Computed values

aqueous [Ag(C2H3N3)2]⁺ (linear, singlet, ligand bound by 2 ring N, protonated at ring N ×2; ligand, in any protonation state: 1,2,4-triazole) was studied in B3LYP-D4/C-PCM with no outer waters, where its bond distance between the silver centre and the N donor in the ligand ring equals 2.105 Å.